Calculated properties

1. stibnite Sb2S3, P(S) center, Wyckoff position 4c, coordinated by 3 Sb at an average distance of 2.72 Å: hybrid DFT (HSE06) nearest-neighbour P–S distance, charge state +5 2.11 Å, Δr(P) from the lattice site, q = +5 2.33 Å, nearest-neighbour P–Sb distance, charge state -1 2.51 Å, Δr(P) from the lattice site, q = -1 0.08 Å